Fe1 Mn2 Pt1 (space group P4/mmm, #123); PET-OMat-S (machine-learned potential); lowest zone-center optical phonon frequency (negative if imaginary) 109.8 cm⁻¹